Computed values

crystal & symmetry & functional & remark & volume [Å³ per atom] \\
\hline
Sr2Pd2Zn3 & C2/m & PBEsol & - & 21.2 \\
HfZrO & P2/m & PBEsol & - & 15.2 \\
SnPbGe5Se5Te2 & Imm2 & r²SCAN & - & 26.6 \\
Co2Ge3O8 & C2/m & HSE06 & - & 10.4 \\
CoRu3GeSi3 & R3 & r²SCAN & doubtful & 12.9 \\
CdBi2S4 & C2/m & r²SCAN & - & 25.1 \\
In3AlGa3P2As5 & Cm & HSE06 & - & 24.4 \\
Zr3Ta3Si2Ge & P-62m & HSE06 & - & 18.0 \\
SrNiIn4 & Cmcm & PBEsol & - & 22.8 \\
RuRhPt2Co2Al6 & I4mm & PBEsol & - & 12.9 \\
Hg8S6TeSe & Cm & HSE06 & - & 27.4 \\
AgCuAu2Sn2 & Immm & PET-OMat-S (machine-learned potential) & - & 19.8 \\
Ru3Rh3Co & R3m & PBEsol & - & 13.1 \\
RbZnAuTe2 & Cmme & r²SCAN & - & 33.7 \\
La4RuZn2 & C2/m & PBEsol & - & 24.7 \\
BaHfAs2 & P63/mmc & r²SCAN & - & 26.4 \\
CuSbS3 & C2/m & PBEsol & - & 23.5 \\
Li3Ag2Cu & Amm2 & HSE06 & - & 15.7 \\
anti-PbCl2-type Rb2Te & - & PET-OMAD-S+D3(BJ) (machine-learned potential) & - & 40.9 \\
SrAgCuGe2 & F222 & HSE06 & - & 20.3 \\
InGa4P2Sb3 & R3m & MACE-MPA-0 (machine-learned potential) & - & 27.3 \\
AlB3PSb2As & Pm & r²SCAN & - & 17.7 \\
CoPd & P-3m1 & PBEsol & - & 12.7 \\
Ba6GaSb2 & P-62m & PBEsol & - & 40.1 \\